When an O dangling bond (backed by one Si) near the interface of amorphous SiO2 on monolayer MoS2 (0.5 Å into the amorphous SiO2 from interface 1) is calculated with r2SCAN+rVV10 (remark: one site in one model; includes a wider rearrangement of the stack; not converged with the cell's size; the same calculation in HSE06 missed its lab check), the U_eff = E(q+1) + E(q−1) − 2E(q) at q = 0 is -0.21 eV.